At the r²SCAN+rVV10//rev-vdW-DF2 level, the bond-breaking step that turns adsorbed AlHF into adsorbed AlH plus fluorine adatom on Al/Ir-terminated IrAl(110) (remark: this method puts whole depositions too far uphill; a bond is so stretched that an adsorbate may be little more than its pieces) shows a ΔE of reaction with adsorbates at infinite separation of 1.83 eV.
According to binary-encounter-Bethe (BEB) theory on Hartree-Fock orbitals with an ωB97M-V threshold, gaseous CoI(CO)2 (name: dicarbonyliodocobalt) (remark: not checked against measurements; its ionization threshold is unsure; Hartree-Fock's electronic state may differ from DFT's) has an electron collisional ionisation rate coefficient in a Maxwellian plasma with kT_e = 2 eV of 6.6e-16 m³/s, an electron collisional ionisation rate coefficient in a Maxwellian plasma with kT_e = 3 eV of 4.3e-15 m³/s, an electron collisional ionisation rate coefficient in a Maxwellian plasma with kT_e = 5 eV of 2.2e-14 m³/s and an electron collisional ionisation rate coefficient in a Maxwellian plasma with kT_e = 10 eV of 9.9e-14 m³/s.
At the r²SCAN level, rock-salt SnP [Fm-3m] shows an a of 5.552 Å. Measurements on it find a = 5.536 Å (NaCl type, high-pressure phase quenched to ambient, powder X-ray diffraction).
According to r²SCAN, monoclinic ZrO2 (P21/c) (clamped to the polar phase's (011) plane at 0% biaxial strain, in its own lowest orientation) (remark: not checked against measurements) has a computed bandgap of 4.47 eV.
At the r²SCAN level, an O atom (bonded to 1 Ga and 3 Zn; 3.98 Å from the defect) at an O vacancy holding one H (charge -1; as H on metal; the missing O was bonded to 1 Ga and 2 Zn; nearest metals Ga at 1.8 Å, Zn at 2.0 Å, Zn at 2.6 Å, Zn at 3.2 Å and Zn at 3.7 Å) in non-crystalline In–Ga–Zn oxide with [In]:[Ga]:[Zn] = 1:1:2 (remark: such values missed their lab check; a learned potential made the glass; it may ionize in a larger cell; metals trap two of the electrons, and in HSE06 such forms are almost never as stable as charge +1; includes a lasting rearrangement of the glass) shows a ¹⁷O quadrupolar coupling constant C_Q of -3.30 MHz and an electric field gradient asymmetry parameter of 0.85.
According to r²SCAN+rVV10, rutile TiO2 with 1 Si for Ti in 16 formula units (stress-free, space group Fmmm, the ideal rutile cell's axes a ≤ b) (remark: not checked against measurements; functionals disagree on whether it's polar; undoped rutile TiO2 comes out much too soft; includes local shifts around the defects) has an ionic polarisation using formal charges of 0.0 μC cm⁻².
According to PBE0-D3(BJ), the gas-phase reaction SeH(SiMe3) → Se + SiHMe3 (remark: not checked against measurements) has a reaction enthalpy at 298 K of 274.9 kJ mol⁻¹ and an entropy change of the reaction at 298 K and 1 bar of 110 J/(mol K).
At the r²SCAN+rVV10 level, a short-circuited W(110)/wurtzite AlN(0001)/W(110) capacitor (12 cation planes thick, bcc W strained to fit the film, abrupt single-domain model, at the interface that the polarization points away from) (remark: not checked against measurements) shows a distance along the interface normal from the film's last cations to the 1st electrode layer of 2.62 Å, a corrugation of the electrode plane nearest the film of 0.05 Å, a Bader charge per unit area of the electrode half nearer the interface of 4.08 e/nm², an average net charge on the film's outermost nitrogen atoms from Bader analysis of -2.16 e and a signed distance from the film's outermost cation plane to its outermost nitrogen atom (outward positive) of 0.73 Å.
According to DD-r²SCAN, a vacancy of Ga in wurtzite GaN [P63mc] (net spin 2 μB at charge -1 and 1 μB at charge -2) (remark: such values missed their lab check) has a vertical emission energy for radiative electron capture at charge state -1 of 0.93 eV, an E_opt (vertical), electron photoionization to the conduction band from charge -2 of 2.15 eV, a vertical photoluminescence energy for hole capture at charge -2 of 1.54 eV and a vertical photoionization energy for hole emission from charge state -1 of 2.76 eV.
At the B2GP-PLYP-D3(BJ)//ωB97X-D3(BJ) level, the gas-phase dissociative ionization e⁻ + SiH(OMe) → SiH + OCH3⁺ (rearranged) + 2 e⁻ (remark: not checked against measurements) shows a 0 K thermochemical limit for the reaction of 11.81 eV.
According to r²SCAN, Ta [Im-3m, No. 229] (in biaxial tension in (110), equal strains in the plane, free along its normal) has a lowest phonon frequency at 4% biaxial strain (small-supercell wavevectors, translational modes excluded, negative if imaginary) of 0.93 THz and a lowest phonon frequency at 6% biaxial strain (small-supercell wavevectors, translational modes excluded, negative if imaginary) of 0.57 THz.
At the PBE0-D3(BJ)//ωB97X-D3(BJ) level, the fragmentation of gaseous Ir(PF3) into Ir⁻ and PF3 upon electron attachment (remark: not checked against measurements) shows a 0 K thermochemical limit for the reaction of 1.16 eV.
At the rev-vdW-DF2 level, O in place of one Co atom 1.9 Å below the Co/Si-terminated CoSi2(110) surface (O relaxes off the site) (remark: this method missed its lab check on pure metals; metastable, as the impurity lies over 1 eV lower away from the site) shows an E_sub (O vs. H2O(g) − H2(g), Co vs. FM solid Co) of 1.68 eV and an impurity segregation energy, E(this site) − E(same site type 3.8 Å deep) of -0.11 eV.
At the rev-vdW-DF2 level, the CCHCHCHCH(C)O/Ru(10-11) adsorption system shows a net QTAIM charge on the adsorbate of -1.66 e, a work function change upon adsorption at one adsorbate per 0.93 nm² of -0.40 eV and a highest-frequency harmonic mode of the adsorbate of 3024 cm⁻¹.
At the HSE06 level, the Au_Si defect in beta-Si3N4 (net spin 2 μB at charge +1 and 1 μB at charge 0) (remark: the spin is unsure; such values missed their lab check) shows a luminescence band width at 0 K for capture of an electron by the defect with charge +1 of 0.53 eV.
According to HSE06 on r²SCAN geometries, an O atom (bonded to 3 In and 1 Zn at 2.08 to 2.40 Å) in amorphous indium-zinc oxide (1:2 In:Zn) (defect-free, quenched sample 2) (remark: such values missed their lab check; a learned potential made the glass) has a ¹⁷O quadrupolar coupling constant C_Q of 2.73 MHz.